Computed values

AuAsTe (Pca2₁) by r2SCAN+rVV10 → energy of formation -0.03 eV/atom
Ga₅As₄Sb (I-4) by PET-OMat-S+D3(BJ) (machine-learned potential) → energy of formation -0.24 eV/atom
Ba₄Hf₃O₁₀ (I4/mmm), Pb_Ba (9-fold site), 1 out of 8 by hybrid DFT (HSE06) → lattice constant a 4.153 Å, lattice constant c 29.95 Å, change in volume per atom -0.458 %
HfPd₆Ag (P4/mmm), Cu_Ag, 1 out of 4 by DFT (PBEsol) → density of states within about 0.4 eV of the Fermi level 0.809 states/eV per atom
ZnN₆ (P1), Ag_Zn, 1 out of 4 by DFT (r2SCAN) → net spin moment of the cell 1 μB, largest spin moment on one atom 0.310 μB
Y₃ScO₆ (Cmc2₁), Al_Sc, 1 out of 4 by hybrid DFT (HSE06) (remark: doubtful: two programs disagree under PBEsol) → substitution energy 1.31 eV
IrCu, (100) slab, ≈11-Å-thick layer, film plane {111} in the underlying cubic frame by hybrid DFT (HSE06) → work function 4.99 eV
Zn2TiO4 (P4322), V substituting for Ti, 1 in 4 by DSH → theoretical gap between filled and empty levels 4.906 eV, net spin moment of the cell 1 μB, largest spin moment on one atom 1.006 μB
CsCl-type PdAl, Si_Pd, 1 out of 16 by hybrid DFT (HSE06) → density of states within about 0.4 eV of the Fermi level 0.240 states/eV per atom
Pt₄Ag (I4/m) by MACE-MPA-0 (machine-learned potential) → shear modulus (Hill average) 51.34 GPa, Young's modulus (Hill average) 141.8 GPa, elastic constant C11 256.6 GPa, elastic constant C12 163.6 GPa, elastic constant C13 175.4 GPa, elastic constant C33 238.0 GPa
Mn₂Ga₂Sn (P-3m1), (10-10) surface plane, 11.3 Å thick by DFT (r2SCAN) → surface energy 0.82 J/m2
RuCo₄Ga₃ (P4/mmm) by DFT (r2SCAN) → density of states within about 0.4 eV of the Fermi level 0.653 states/eV per atom, spin polarisation near the Fermi level -5.43 %, largest spin moment on one atom 1.254 μB
Al₂SiS (I-42d) by DFT (r2SCAN) → theoretical smallest direct gap 1.813 eV
TiAuAl (P6₃/mmc) by hybrid DFT (HSE06) → theoretical band gap 0.00 eV
Ta₂W₃C₅ (Cm) by rev-vdW-DF2 → density of states within about 0.4 eV of the Fermi level 0.503 states/eV per atom
Pb₂SSe (P4/mmm), V_Se×, 32-atom supercell, elemental reference states by DFT (PBEsol) → defect formation energy 2.02 eV